When EuAgTiO4 (Pbcm, #57) is calculated with r2SCAN, the Ag 4d contribution to N(EF) in states per eV per Ag atom is 0.001, the Eu 5d contribution to N(EF) in states per eV per Eu atom is 0.002, the Eu 4f contribution to N(EF) in states per eV per Eu atom is 0.26, the Ti 3d contribution to N(EF) in states per eV per Ti atom is 0.001 and the O 2p contribution to N(EF) in states per eV per O atom is 0.011.
We ran r2SCAN+rVV10 on (H3O)2SO4·6H2O (Cc) and found that its electron effective mass at 2° from c* is 0.56 mₑ and its conduction-band effective mass normal to that direction is 0.55 mₑ.
When K3Pu3SbSe8 (R-3m) is calculated with r2SCAN+rVV10, the principal EFG component Vzz at the K site is -1.23 ×10²¹ V/m², the K-site field-gradient asymmetry parameter is 0.23, the absolute value of the nuclear quadrupole coupling constant of potassium is 1.80 MHz, the max. NQR freq. (K) is 0.908 MHz, the principal EFG component Vzz at the Sb site is -4.20 ×10²¹ V/m² and the Sb-site field-gradient asymmetry parameter is 0.00.
When Hf6NiGa2 (P-62m, #189) is calculated with r2SCAN, the bare plasma frequency ωpl is 3.93 eV, the root mean square (RMS) electron velocity on the Fermi surface is 3.68 ×10⁵ m/s, the figure of merit ρ0λ is 12.8 ×10⁻¹⁶ Ω m², the lowest Drude plasma frequency is 2.02 eV, the maximum Drude plasma frequency is 6.17 eV and the ρλ along the most favorable axis is 5.61 ×10⁻¹⁶ Ω m².
When PrGa2Al2 (I4/mmm, #139) is calculated with r2SCAN, the cell volume per atom is 19.8 Å³/atom.
When Al2GeS4 (C2/m) is calculated with r2SCAN shifted to the HSE06 gap, the calculated optical absorption onset relative to Eg is 1.21 eV, the direct absorption onset at α = 10 μm⁻¹ is 2.39 eV, the direct optical absorption coefficient α at λ = 589 nm is 0.25 per μm and the limiting efficiency of a 0.5-micrometre-thick solar cell based on the direct absorption spectrum is 6.6 %.
We ran r2SCAN on Mg2Cu (Fddd, #70) and found that its volume-normalised absorption cross-section of a small spherical particle in water over 400–700 nm is 10 μm²/μm³ and its volume-normalised absorption cross-section of a small spherical particle in water over 700–1350 nm is 1.7 μm²/μm³.
We ran r2SCAN+rVV10 on K2AgPS4 (P-1) and found that its energy above the hull (EAH) is 9 meV/atom, its cohesive energy (E_coh) is 3.49 eV per atom and its density is 2.88 g/cm^3.
When Sn2Se2S (Cmc21) is calculated with r2SCAN+rVV10, the interband part of Im ε(ω) at a photon energy of 0.5 eV is 25, the interband part of Im ε(ω) at a photon energy of 0.75 eV is 23, the interband part of Im ε(ω) at a photon energy of 1 eV is 17, the interband part of Im ε(ω) at a photon energy of 1.25 eV is 9.6, the interband part of Im ε(ω) at a photon energy of 1.5 eV is 6.4 and the interband part of Im ε(ω) at a photon energy of 2 eV is 7.2.
We ran r2SCAN on Ru-99 Moessbauer spectrometry of La2Ru2Ge2C (C2/m, #12) and found that its Ru isomer shift relative to Ru metal is -0.18 mm/s, its Ru quadrupole coupling constant is 0.15 mm/s, its principal EFG component Vzz at the Ru site is 1.98 ×10²¹ V/m² and its Ru-site field-gradient asymmetry parameter is 0.96.
When Ba4RhGa3 (Pmm2, #25) is calculated with r2SCAN, the principal EFG component Vzz at the Rh site is 5.67 ×10²¹ V/m² and the Rh-site field-gradient asymmetry parameter is 0.12.
We ran r2SCAN on Lu2MnO2Se2 (P-4m2, #115) and found that its cell volume per atom is 18.2 Å³/atom.